r2SCAN+rVV10 gives a free-standing (100) slab of nonpolar orthorhombic (Pbcn) ZrO2 with 6 cation layers (planes indexed using lattice constants 5.0, 5.6, 5.2 Å, after adsorption of 2 H2O on each face of the 29 Å² cell) (remark: not checked against measurements; the Pbcn crystal isn't quite a minimum) a tensile (+) or compressive (−) surface stress along the cell's 5.18 Å axis of 3.47 N/m, a surface stress component perpendicular to the 5.18 Å axis (positive in tension) of 5.27 N/m and an absolute off-diagonal component of the surface stress tensor, with one axis along the 5.18 Å cell edge of 0.00 N/m.
r2SCAN+rVV10 predicts that a free-standing (-101) film of 8 cation layers cut from monoclinic (P21/c) HfO2 (with 3 NH3 taken up on each face per 35 Å² cell) (remark: not checked against measurements) has a tensile (+) or compressive (−) surface stress along the cell's 5.18 Å axis of -0.02 N/m, a surface stress component perpendicular to the 5.18 Å axis (positive in tension) of 1.06 N/m and an absolute off-diagonal component of the surface stress tensor, with one axis along the 5.18 Å cell edge of 0.08 N/m.
r2SCAN+rVV10 predicts that a vacuum-separated Hf0.5Zr0.5O2 (100) slab containing 12 cation planes and constructed from the tetragonal structure (space group P42/nmc) (indices based on a 3.6 × 3.6 × 5.2 Å unit cell, layered Hf/Zr ordering, bare surfaces) (remark: not checked against measurements; it may have no barrier to the lower form; only metastable) has a tensile (+) or compressive (−) surface stress along the cell's 5.18 Å axis of -2.26 N/m, a surface stress component perpendicular to the 5.18 Å axis (positive in tension) of 8.96 N/m and an absolute off-diagonal component of the surface stress tensor, with one axis along the 5.18 Å cell edge of 0.09 N/m.